In(001)/Ca$_2$ZnN$_2$(001) interface
functional: r2SCAN+rVV10
minimum distance across the interface d$_{min}$: 2.50 Å
dipole-induced potential shift at the interface: 2.44 eV

rhombohedral CuAlO$_2$(01-12)/ZnCN$_2$(110) interface
functional: r2SCAN+rVV10
W$_{sep}$: 1.02 J m-2
minimum distance across the interface d$_{min}$: 2.08 Å
dipole-induced potential shift at the interface: -0.438 eV

GaAs/In0.1875Ga0.8125As0.25P0.75 on GaAs(001)
functional: HSE06+SOC
conduction band offset ΔE$_c$ (positive if lower in GaAs): 0.244 eV
valence band offset ΔE$_v$ (positive if lower in In$_{0.1875}$Ga$_{0.8125}$As$_{0.25}$P$_{0.75}$): 0.261 eV
calculated bandgap of GaAs: 1.30 eV
calculated bandgap of In$_{0.1875}$Ga$_{0.8125}$As$_{0.25}$P$_{0.75}$: 1.81 eV

TiZr/amorphous ZrO$_2$ gate stack
functional: r2SCAN with HSE06 band edges
remark: a learned potential made the glass; doubtful
p-type SBH: 4.20 eV

MgI$_2$/ZrSe$_2$ van der Waals heterostructure
functional: r2SCAN+rVV10 with HSE06 band edges
conduction band offset ΔE$_c$ (positive if lower in ZrSe$_2$): 2.40 eV

Pr(0001)/CaF$_2$(111) interface
functional: r2SCAN+rVV10
minimum distance across the interface d$_{min}$: 2.54 Å
dipole-induced potential shift at the interface: 1.37 eV

TiSi(001)/Al$_2$TiO$_5$(011) interface
functional: r2SCAN+rVV10
minimum distance across the interface d$_{min}$: 2.01 Å
dipole-induced potential shift at the interface: 0.235 eV

PdS$_2$(001)/Ge(100) interface
functional: r2SCAN+rVV10 with HSE06 band edges
valence band offset ΔE$_v$ (positive if lower in Ge): -0.397 eV
conduction band offset ΔE$_c$ (positive if lower in Ge): -0.162 eV

YPt$_3$(110)/CaPtO$_3$(110) interface
functional: r2SCAN+rVV10
minimum distance across the interface d$_{min}$: 2.14 Å
dipole-induced potential shift at the interface: -2.38 eV

TlInSe$_2$(110)/MoSe$_2$(0001) interface
functional: r2SCAN+rVV10 with HSE06 band edges
valence band offset ΔE$_v$ (positive if lower in MoSe$_2$): 0.701 eV
conduction band offset ΔE$_c$ (positive if lower in MoSe$_2$): 0.248 eV

BAs(110)/VN interface
functional: r2SCAN with HSE06 band edges
remark: this method failed a lab check: a barrier's change between two contacts on one III–V crystal; this method failed a lab check: a barrier's change between two nitrides or other such compounds on Si or Ge
n-type SBH: 1.55 eV
p-type SBH: 0.210 eV

Cu$_3$VS$_4$(110)/t-ZrO$_2$(001) interface, fit 3
functional: r2SCAN+rVV10 with HSE06 band edges
valence band offset ΔE$_v$ (positive if lower in ZrO$_2$): 3.31 eV
conduction band offset ΔE$_c$ (positive if lower in ZrO$_2$): -0.380 eV

YRh$_2$(110)/Ba$_3$SiO$_5$(112) interface
functional: r2SCAN+rVV10
minimum distance across the interface d$_{min}$: 2.12 Å
dipole-induced potential shift at the interface: 3.93 eV

Sr(10-11)/Li$_3$TaO$_4$(010) stack
functional: r2SCAN+rVV10 with HSE06 band edges
remark: this method failed a lab check: a barrier's change between two metals on one substrate
n-type SBH: 0.569 eV
p-type SBH: 5.59 eV

SnTe(111)/InGaZnO$_4$(11-20) interface
functional: r2SCAN+rVV10 with HSE06 band edges
valence band offset ΔE$_v$ (positive if lower in InGaZnO$_4$): 3.11 eV
conduction band offset ΔE$_c$ (positive if lower in InGaZnO$_4$): 0.374 eV

Au(111)/Ba$_2$ZrS$_4$(001) interface
functional: r2SCAN+rVV10
remark: this method failed a lab check: work of separation
W$_{sep}$: 0.879 J m-2